Calculated properties

Within DFT (r2SCAN), titanium disulfide (TiS2) in P42/mnm is found to have a density of states N(E) averaged over approximately EF ± 0.2 eV of 0.076 states/eV per atom.